r²SCAN+U predicts that a random solid solution of LaVxY1−xO3 (x = 0.375) (No. 62) has an energy of mixing of 36.6 meV/atom, an alloy interaction parameter of 0.782 eV per shared site, a mass density of 6.15 g/cm³ and a relative volume of mixing ΔV_mix/V_Vegard of 0.6 %.
r²SCAN+rVV10 gives ScGeTe4 (No. 36) a N(EF) including spin-orbit coupling of 0.30 per eV per atom.